The etch step (*O)3Si(OH) + HCl(g) + H2O(g) → (*O)3SiCl + H2O(g) + H2O(g) (HCl replacing OH, with H2O as the proton's relay) on hydroxylated α-cristobalite SiO2(101) surface with a single-silanol density of 4.9 OH/nm² (1.63 nm² cell) was studied in RPBE//r2SCAN+rVV10 (remark: r2SCAN+rVV10 missed its lab check on barriers; a higher saddle may lie on the way; the saddle covers only a later part of the step), where its intrinsic activation energy (relative to the adsorbed reactant) equals 1.26 eV, its energy of the transition state relative to the isolated reactants equals 0.81 eV and its overall barrier height with desorption, max(E_j − E_i) for state j after state i equals 1.26 eV. Within HSE06-D3(BJ)//r2SCAN+rVV10 with a CCSD(T) cluster correction, the reaction SiH3(g) + H* → SiH4(g) (abstraction by a radical) at a surface Si atom at a step's edge on hydrogen-passivated silicon (001) 2×1 surface having SB steps without rebonded edge atoms (4.73 nm² cell) (remark: r2SCAN+rVV10 missed its lab check on barriers; a barrierless path may exist; the surface has already gained unpaired spins) is found to have an activation barrier from the adsorbed state of 0.18 eV and an overall kinetic barrier for reaction and desorption (largest cumulative climb between any state and a later one) of 0.27 eV.